| formula | symmetry | case | method | remark | result |
|---|---|---|---|---|---|
| Mg4ZrN4 | P-1 | - | r²SCAN | - | formation energy -1.11 eV per atom |
| (001) W4Ni2Rh3Ir7 surface | Pm | ISPIN = 1 | r²SCAN | - | surface energy 2.79 J/m² |
| YZrRe3Os | R3m | - | r²SCAN | - | magnetic moment 0.00 μB per atom |
| Fe4Pd4B | I4/mmm | (110) surface | r²SCAN | - | surface energy 1.70 J/m² |
| La8PtUTa6O32 | P1 | - | r2SCANh | - | calculated band gap 2.32 eV |
| Co5As2 | P63cm | - | r²SCAN | - | density 9.11 g/cm³; energy above competing phases 134 meV/atom; cohesive energy 4.18 eV/atom; states at Fermi level 0.65 per eV per atom |
| CeSmN2 | R-3m | - | r²SCAN | 4f moments left out; the magnetic order is undecided | largest atomic moment 0.56 μB; magnetisation 0.12 T; size of the spin polarisation at Fermi level 66 %; lead of parallel spins over the best other order 0.0 meV per magnetic atom |
| Li4WO5 | I4 | - | r²SCAN | - | magnetic moment 0.00 μB per atom |
| (110) Cd4GeSi3SbAs7 surface | P1 | against: TiO2 | HSE06, as a correction to r2SCAN+rVV10 | - | ionisation energy by HSE06 5.17 eV; electron affinity by HSE06 4.12 eV |
| MnFe3SiSe2Cl2 | P3m1 | - | r²SCAN | - | formation energy -0.68 eV per atom |
| Ba3HfO4(O2) | P2/m | - | r²SCAN | - | volume 17.4 Å³ per atom |
| Ba3O2Te | Immm | (010) surface | r²SCAN | on (010), next to Ba and O | energy of H2's fragments side by side in r2SCAN -0.97 eV |
| SmTa3O9 | Pmc21 | - | r²SCAN | - | formation energy -3.29 eV per atom |
| (001) Li6BaCa3P2N8 surface | P21/c | - | r²SCAN | - | surface energy 1.05 J/m² |
| W2Pt2C | R-3m | (0001) surface | r²SCAN | - | work function 4.94 eV |
| (101) Ag2CdSnSe4 surface | Pm | - | r2SCAN+rVV10 | - | surface energy 0.37 J/m² |